Calculated properties

crystal, system, functional, remark, result
amorphous In2O3, "H atom (of a hydroxyl; nearest O at 0.970 and 2.21 Å; its O has In at 2.31 Å (which has 6 O), In at 2.32 Å (6 O), In at 2.49 Å (6 O)) at interstitial H (charge -1; as a hydroxyl; nearest metals In at 2.6 Å, In at 2.7 Å, In at 2.7 Å, In at 2.8 Å and In at 2.9 Å)", DFT (r2SCAN), "such values missed their lab check, which had only other elements; a learned potential made the glass; it may ionize in a larger cell; metals trap two of the electrons, and in HSE06 such forms are almost never as stable as charge +1", ²H quadrupole coupling C_Q (eQV_zz/h) 0.289 MHz; asymmetry parameter of the nuclear quadrupole interaction 0.03
polar orthorhombic (Pca21) Hf0.5Zr0.5O2, "(111) film at +3% biaxial strain, one quasi-random Hf16Zr16O64 cell, uniform polarization reversal with the polar and spacer layers swapping roles", DFT-PBEsol, not checked against measurements; another path to the same state is lower, polarisation switching barrier 53.7 meV per formula unit
O-site N dopant in low-density a-InGaZnO4 (5.24 g/cc), "charge +1, as N bonded to an O, with O bonded to Zn at 2.00 Å, In at 2.14 Å, In at 2.45 Å, and N bonded to Zn at 1.96 Å, In at 2.15 Å, In at 2.16 Å", DFT (r2SCAN), a learned potential made the glass, "O–N bond length 1.532 angstrom; maximum harmonic wavenumber ν̃_max of the defect atoms, host held fixed 753 1/cm; net Bader charge of that oxygen atom -0.93 e; net Bader charge of that nitrogen atom -0.81 e"
gaseous Mo(EtCp), name: (ethylcyclopentadienyl)molybdenum, r2SCAN-D4//ωB97X-D3(BJ), -, electronic energy of the doublet state relative to the sextet state 0.43 eV; electronic energy difference E(quartet) − E(sextet) 0.26 eV